Simulation summary

compound  space group  method  result  experiment
tetragonal ErIr4B4  P4_2/n  PBE  density 14.09 g cm⁻³; E_hull (compound itself excluded from the hull) -29 meV per atom; electronic DOS g(E_F) 0.26 per eV per atom  -
tetragonal Mn2Co4GaTe  P4/mmm  r2SCAN  density 9.05 g cm⁻³; atomisation energy per atom 3.94 eV/atom; electronic DOS g(E_F) 0.22 per eV per atom  -
monoclinic Mn2As2O5  C2  r²SCAN+U  density 3.67 g cm⁻³; E_hull (compound itself excluded from the hull) 50 meV per atom  -
hexagonal Nb5Pt3B  P6_3/mcm  PBE  density 12.21 g cm⁻³; E_hull (compound itself excluded from the hull) 44 meV per atom; atomisation energy per atom 7.01 eV/atom; electronic DOS g(E_F) 0.82 per eV per atom  -
O3-nickel dioxide  -  r²SCAN+U  density 4.89 g cm⁻³  -
trigonal Na3Mn2ZnP3  P3m1  r²SCAN+rVV10  density 3.10 g cm⁻³; atomisation energy per atom 3.01 eV/atom; electronic DOS g(E_F) 0.045 per eV per atom  -
orthorhombic Cu3GeO5  Pmm2  PBEsol  density 5.82 g cm⁻³; electronic DOS g(E_F) 0.25 per eV per atom  -
tetragonal Nb5GaSn2  I4/mcm  PBE  density 8.63 g cm⁻³; E_hull (compound itself excluded from the hull) -21 meV per atom; atomisation energy per atom 5.73 eV/atom; electronic DOS g(E_F) 0.62 per eV per atom  -
trigonal TiV2I6  P-31m  r²SCAN+U+rVV10  density 5.06 g cm⁻³; E_hull (compound itself excluded from the hull) 1 meV per atom  -
Sb2O3  Ama2  PBE  density 4.31 g cm⁻³; E_hull (compound itself excluded from the hull) 6 meV per atom; atomisation energy per atom 4.23 eV/atom  Sb2O3 (phase not stated): density = 5.76 g/cm³, cohesive energy = 4.0547 eV per atom (0 K)
tetragonal MnNi2Be2  I4mm  r²SCAN+rVV10  density 6.54 g cm⁻³; E_hull (compound itself excluded from the hull) 54 meV per atom; atomisation energy per atom 4.52 eV/atom; electronic DOS g(E_F) 0.49 per eV per atom  -
tetragonal BaNiO2  I-42d  r²SCAN+U  density 6.15 g cm⁻³; E_hull (compound itself excluded from the hull) 167 meV per atom  -